DFT results

Calculations on Au_4/β-Si$_3$N$_4$(10$\bar{1}$0) with surface NH$_2$ and NH densities of 4.5 and 4.5 nm⁻², respectively (lowest flat-lying form) with r2SCAN+rVV10 (remark: may include a change of the surface itself) yield a shortest Au-Au distance within the cluster of 2.54 Å, a shortest distance to a surface N atom of 2.20 Å, a net Bader charge on the cluster of -0.36 e, a net Hirshfeld spin moment on the cluster of 0.0 μB and an adhesion energy against the free cluster frozen in this shape (positive if bound) of 4.25 eV.